* orthorhombic Nb2Ni [Fmmm]: HSE06 DOS near EF (about ±0.4 eV) 0.632 states/eV per atom, highest Γ-point phonon frequency of the simulation cell 262.4 cm^-1
* TlHfS2Cl [P21/m], +3% uniaxial strain along [010], other dimensions held: MS2 theoretical lowest direct bandgap 1.641 eV
* monoclinic trihafnium tetranitride [C2/m], -2.25% equibiaxial strain in (001), other strain components zero: r2SCAN frequency of the lowest Γ-point optical mode (negative values denote imaginary frequencies) 103.5 cm^-1
* rhombohedral CsAlC2O6 [R-3]: DD-r2SCANH theoretical energy gap 8.66 eV
* BaPtZnGe2 [I-4m2]: optPBE-vdW DOS near EF (about ±0.2 eV) 0.431 states/eV per atom
* orthorhombic In2GaP3 [Cmc2_1]: PET-MAD-S 1.6 (machine-learned potential) frequency of the lowest Γ-point optical mode (negative values denote imaginary frequencies) 51.39 cm^-1, isotropic average of the lattice thermal conductivity tensor at 300 K 35.91 W/m·K, Tr(κL)/3 at 300 K with zero isotopic mass variance 36.48 W/m·K
* tetragonal Mg4Cd3O7 [I4/mmm]: PET-OMAD-S (machine-learned potential) arithmetic mean of the Voigt and Reuss shear moduli 69.56 GPa, VRH Young's modulus 179.2 GPa, second-order elastic constant C11 264.9 GPa, second-order elastic constant C12 82.84 GPa, second-order elastic constant C13 90.20 GPa, second-order elastic constant C33 215.9 GPa
* monoclinic RbCsI2O6 [Pm]: MACE-MPA-0 (machine-learned potential) E_f -1.16 eV per atom